Computed values

Ge(111):Cl, reaction SiH3(g) + Cl* → SiH3Cl(g) (abstraction by a radical) at a surface Ge atom, 1.25 nm² surface cell / RPBE//r2SCAN+rVV10 (remark: r2SCAN+rVV10 missed its lab check on barriers; its electronic state is in doubt) / reverse barrier from the adsorbed products: 1.41 eV / overall reaction barrier, maximum energy rise from any state to a subsequent state, including product desorption: 0.15 eV
near-interface O vacancy in SiO<sub>2</sub>/Si(001), 0.0 Å into the Si from interface 1, total charge 0, reaction: Si-Si + HF → Si-F + H-Si / RPBE (remark: one path at one site in one model; an end point may not be fully relaxed; more than one step, with one saddle converged; the path dips below its end; not checked against measurements) / activation energy for the reverse reaction, E<sub>a</sub>,r: 1.39 eV
As dangling bond (backed by two Ga and one As) near the interface of Al2O3 on As-terminated GaAs(001), 1.6 Å into the GaAs from interface 2, the lower As-terminated (001) face of GaAs against Al2O3, total charge 0, reaction: As• + H2 → As-H + H / RPBE (remark: one path at one site in one model; the bonds that change differ from those named; the released atom ends up bonded, not free; not checked against measurements) / activation energy for the reverse reaction, E<sub>a</sub>,r: 0.07 eV
N dangling bond (backed by two Si) near the interface of Si<sub>2</sub>N<sub>2</sub>O on Si(001), 4.6 Å into the amorphous Si2N2O from interface 1, total charge 0, reaction: N• + H2 → N-H + H / HISS (remark: one path at one site in one model; not checked against measurements) / activation energy for the reverse reaction, E<sub>a</sub>,r: 0.62 eV
Si(111), with one H on each top Si atom, etch step (*Si)Si(OH)3 + H2O(g) → *SiH + Si(OH)4(g) (H2O breaking the last Si-Si back bond; once the site has reacted with 2 H2O), 1.15 nm² cell / r2SCAN+rVV10 (remark: this method missed its lab check on barriers; may include the relief of strain in an etched pit) / reverse barrier from the adsorbed products: 2.72 eV
bare AlN(10-10), etch step *AlBr + HBr(g) → *AlBr-Br + H (on 1 N) (HBr splitting its H-Br bond; once the site has reacted with 1 HBr), 0.93 nm² cell / HSE06-D3(BJ)//r2SCAN+rVV10 (remark: not checked against measurements; a barrierless path may exist; the product isn't quite the equation's) / back-reaction barrier from an intermediate: 2.58 eV
(2×1)-reconstructed Si<sub>0.5</sub>Ge<sub>0.5</sub>(100) surface with each dimer atom terminated by one hydrogen atom, etch step (*Si)Ge(OH)3 + H2O(g) → *SiH + Ge(OH)4(g) (H2O breaking the last Ge-Si back bond; once the site has reacted with 2 H2O), reacting Ge initially has nearest neighbors O at 1.78, 1.79 and 1.80 Å and Si at 2.39 Å and loses its bond to the one at 2.39 Å, 1.22 nm² cell / HSE06-D3(BJ)//r2SCAN+rVV10 with a ωB97M-V cluster correction (remark: r2SCAN+rVV10 missed its lab check on barriers; a higher saddle may lie on the way; may include the relief of strain in an etched pit; one random arrangement of the alloy; the saddle covers only part of the step) / reverse barrier from the adsorbed products: 1.93 eV
a Si dangling bond (backed by two Ge and one O) near the interface of HfO2/SiO2 on Si0.75Ge0.25(001) strained to Si, 0.4 Å into the Si0.75Ge0.25 from interface 4, the lower (001) face of Si0.75Ge0.25 against SiO2, total charge +1, reaction: Si-H → bare Si + H in a nearby bond / HISS (remark: one path at one site in one model; the same calculation in HSE06 missed its lab check) / activation energy for the reverse reaction, E<sub>a</sub>,r: 1.13 eV